First-principles data

Rh in place of one Ti atom 4.5 Å below the Si-terminated C49-TiSi2(021) surface, axes a < c < b
functional: r²SCAN+rVV10 on rescaled rev-vdW-DF2 geometries
remark: the same calculation in rev-vdW-DF2 missed its lab check on pure metals; the real surface would probably be partly covered by its own adatoms
Rh-for-Ti substitution energy vs. solid rhodium and titanium: 1.87 eV

Zn-for-Ti substitution at one site 2.2 Å below the TiN(100) surface
functional: rev-vdW-DF2
remark: this method missed its lab check on pure metals
Zn-for-Ti substitution energy vs. solid zinc and titanium: 4.13 eV
energy change on moving the impurity to this site from an equivalent site 4.2 Å below the surface: -0.10 eV

Rh substituting for one Cu atom at a depth of 3.6 Å in Cu(100)
functional: RPBE on rescaled rev-vdW-DF2 geometries
remark: the same calculation in rev-vdW-DF2 missed its lab check on pure metals
Rh-for-Cu substitution energy vs. solid rhodium and copper: -0.04 eV
energy change on moving the impurity to this site from an equivalent site 5.4 Å below the surface: 0.01 eV

Ni/Si-terminated NiSi(010) with one Ni atom 0.1 Å below the surface replaced by Ag, axes b < a < c
functional: rev-vdW-DF2
remark: this method missed its lab check on pure metals
E_sub (Ag from Ag(s), Ni to FM Ni(s)): 0.72 eV
energy change on moving the impurity to this site from an equivalent site 5.0 Å below the surface: -1.59 eV

Sb substituting for one Al atom in the top layer of Al/Ru-terminated RuAl(110)
functional: r²SCAN+rVV10 on rescaled rev-vdW-DF2 geometries
remark: the same calculation in rev-vdW-DF2 missed its lab check on pure metals; the slab may have a lower magnetic state
Sb-on-Al defect formation energy E_f (chemical potentials: gas-phase SbH3 − 3/2 H2 for Sb, elemental solid for Al): -1.74 eV
energy change on moving the impurity to this site from an equivalent site 4.2 Å below the surface: -1.39 eV

substitutional Sn at the Mo site 1.2 Å below the Si-terminated (10-11) surface of hexagonal MoSi2, Sn relaxes off the site
functional: RPBE on rescaled rev-vdW-DF2 geometries
remark: the same calculation in rev-vdW-DF2 missed its lab check on pure metals
impurity formation energy E_form for Sn in place of Mo, relative to the elemental solids α-Sn and Mo: 1.78 eV
energy change on moving the impurity to this site from an equivalent site 4.6 Å below the surface: -3.47 eV

substitutional V on the Ta site in amorphous Ta50Si20N30, mean over sites
functional: RPBE on r²SCAN geometries
remark: not checked against measurements; a learned potential made the glass
substitution energy relative to bulk V and bulk Ta: 0.08 eV

substitutional Ge on the Hf site in amorphous Hf41Si11N48, mean over sites
functional: PBEsol on r²SCAN geometries
remark: not checked against measurements; a learned potential made the glass
substitution energy relative to bulk Ge and bulk Hf: 3.67 eV

Si/Ti-terminated Ti5Si3(0001) with one Si atom 2.6 Å below the surface replaced by Zn
functional: rev-vdW-DF2
remark: this method missed its lab check on pure metals
Zn-for-Si substitution energy vs. solid zinc and silicon: 1.69 eV
energy change on moving the impurity to this site from an equivalent site 5.1 Å below the surface: -0.10 eV

one indium atom incorporated on the nickel sublattice of NiAl at 1.4 Å below the aluminum-terminated (100) face, In relaxes off the site
functional: r²SCAN+rVV10 on rescaled rev-vdW-DF2 geometries
remark: the same calculation in rev-vdW-DF2 missed its lab check on pure metals; the clean slab may be magnetic; metastable, as the impurity lies over 1 eV lower away from the site
substitution energy ΔE_sub (In source: InH3 gas minus 3/2 H2, Ni sink: bulk ferromagnetic Ni): 0.49 eV

Si-terminated CoSi2(111) surface with one Si atom at 4.5 Å depth replaced by Pd
functional: rev-vdW-DF2
remark: this method missed its lab check on pure metals; the thin clean slab is slightly more stable with its upper planes slid
Pd-for-Si substitution energy vs. solid palladium and silicon: 0.76 eV
energy change on moving the impurity to this site from an equivalent site 6.1 Å below the surface: -0.01 eV

Sc-terminated ScSi(010) surface with one Sc atom at 2.6 Å depth replaced by Hf, axes c < a < b
functional: r²SCAN+rVV10 on rescaled rev-vdW-DF2 geometries
remark: the same calculation in rev-vdW-DF2 missed its lab check on pure metals
Hf-for-Sc substitution energy vs. solid hafnium and scandium: 0.19 eV

substitutional Li on the W site in amorphous W50Si20N30, mean over sites
functional: RPBE on r²SCAN geometries
remark: not checked against measurements; a learned potential made the glass
substitution energy relative to bulk Li and bulk W: -0.19 eV

substitutional Li on the Ta site in amorphous Ta4N, mean over sites
functional: r2SCAN
remark: not checked against measurements; a learned potential made the glass
substitution energy relative to bulk Li and bulk Ta: 0.85 eV

Zr on W's site in amorphous Ru46W28N26, mean over sites
functional: r2SCAN
remark: not checked against measurements; a learned potential made the glass; only 2 sites gave a value
substitution energy relative to bulk Zr and bulk W: -1.94 eV

Si-terminated (112) slab of tetragonal WSi2 with Pd substituted at one Si site 2.5 Å below the surface
functional: BEEF-vdW on rescaled rev-vdW-DF2 geometries
remark: the same calculation in rev-vdW-DF2 missed its lab check on pure metals
Pd-for-Si substitution energy vs. solid palladium and silicon: 1.72 eV
energy change on moving the impurity to this site from an equivalent site 4.4 Å below the surface: -0.38 eV

substitutional Re on the Zr site in amorphous ZrB2, mean over sites
functional: PBEsol on r²SCAN geometries
remark: not checked against measurements; a learned potential made the glass
substitution energy relative to bulk Re and bulk Zr: 1.67 eV

substitutional Au on the Zr site in amorphous Ru50Zr50, mean over sites
functional: r2SCAN
remark: not checked against measurements; a learned potential made the glass; only 1 site gave a value
substitution energy relative to bulk Au and bulk Zr: 1.16 eV

substitutional B on the W site in amorphous Ni55W45, mean over sites
functional: RPBE on r²SCAN geometries
remark: not checked against measurements; a learned potential made the glass; only 1 site gave a value
substitution energy relative to bulk B and bulk W: 0.90 eV

substitutional Sn on the W site in amorphous Ta40W35Si25, mean over sites
functional: RPBE on r²SCAN geometries
remark: not checked against measurements; a learned potential made the glass; only 2 sites gave a value
substitution energy relative to bulk Sn and bulk W: 1.28 eV

Ir in place of one Si atom 4.6 Å below the Si-terminated NiSi2(111) surface
functional: r²SCAN+rVV10 on rescaled rev-vdW-DF2 geometries
remark: the same calculation in rev-vdW-DF2 missed its lab check on pure metals
Ir-for-Si substitution energy vs. solid iridium and silicon: 0.07 eV

Pt_Ni in the outermost plane of the ferromagnetic Ni(111) surface
functional: rev-vdW-DF2
remark: this method missed its lab check on pure metals
E_sub (Pt from Pt(s), Ni to FM Ni(s)): -0.51 eV
energy change on moving the impurity to this site from an equivalent site 4.0 Å below the surface: -0.40 eV

Nb_Ti defect 5.1 Å beneath the Si/Ti-terminated (210) surface of TiSi, axes b < c < a
functional: RPBE on rescaled rev-vdW-DF2 geometries
remark: the same calculation in rev-vdW-DF2 missed its lab check on pure metals
Nb-for-Ti substitution energy vs. solid niobium and titanium: 0.19 eV

H substituting for one Nb atom at a depth of 2.2 Å in Nb(110), H sits at the side of the vacancy, whose formation is included
functional: rev-vdW-DF2
remark: this method missed its lab check on pure metals; metastable, as a structure with a displaced host atom lies over 1 eV lower
substitution energy of H for Nb, H from gaseous ½ H2, Nb returned to solid Nb: 2.24 eV
energy change on moving the impurity to this site from an equivalent site 4.6 Å below the surface: 0.19 eV

substitutional Ti on the Zr site in amorphous ZrB2, mean over sites
functional: RPBE on r²SCAN geometries
remark: not checked against measurements; a learned potential made the glass
substitution energy relative to bulk Ti and bulk Zr: 0.07 eV

Al/Co-terminated CoAl(110) with one Al atom 2.1 Å below the surface replaced by Ir
functional: BEEF-vdW on rescaled rev-vdW-DF2 geometries
remark: the same calculation in rev-vdW-DF2 missed its lab check on pure metals; magnetic, but relaxed without spin
Ir-for-Al substitution energy vs. solid iridium and aluminum: 1.97 eV
energy change on moving the impurity to this site from an equivalent site 4.1 Å below the surface: -0.33 eV

Sb in place of one Mo atom 4.6 Å below the Mo(100) surface
functional: r²SCAN+rVV10 on rescaled rev-vdW-DF2 geometries
remark: the same calculation in rev-vdW-DF2 missed its lab check on pure metals
Sb-on-Mo defect formation energy E_f (chemical potentials: gas-phase SbH3 − 3/2 H2 for Sb, elemental solid for Mo): -0.32 eV

iridium substituted for one silicon atom 1.4 Å beneath the silicon-terminated (011) surface of RhSi with the MnP-type structure, axes b < a < c
functional: r²SCAN+rVV10 on rescaled rev-vdW-DF2 geometries
remark: the same calculation in rev-vdW-DF2 missed its lab check on pure metals
Ir-for-Si substitution energy vs. solid iridium and silicon: 3.34 eV
energy change on moving the impurity to this site from an equivalent site 4.2 Å below the surface: -0.62 eV

substitutional Bi on the Ti site in amorphous Ru50Ti50, mean over sites
functional: RPBE on r²SCAN geometries
remark: not checked against measurements; a learned potential made the glass; only 1 site gave a value
substitution energy relative to bulk Bi and bulk Ti: 1.95 eV

Li on Ta's site in amorphous Ta39Al14N47, mean over sites
functional: r2SCAN
remark: not checked against measurements; a learned potential made the glass
substitution energy relative to bulk Li and bulk Ta: 0.24 eV

Ti in place of one Ta atom 0.6 Å below the N-terminated ε-TaN(10-11) surface
functional: BEEF-vdW on rescaled rev-vdW-DF2 geometries
remark: the same calculation in rev-vdW-DF2 missed its lab check on pure metals
Ti-for-Ta substitution energy vs. solid titanium and tantalum: -1.31 eV
energy change on moving the impurity to this site from an equivalent site 3.7 Å below the surface: -0.28 eV

one magnesium atom replacing a host atom in the outermost atomic plane of the stepped (211) face of rhodium
functional: rev-vdW-DF2
remark: this method missed its lab check on pure metals
Mg-for-Rh substitution energy vs. solid magnesium and rhodium: -1.86 eV
energy change on moving the impurity to this site from an equivalent site 4.5 Å below the surface: -1.27 eV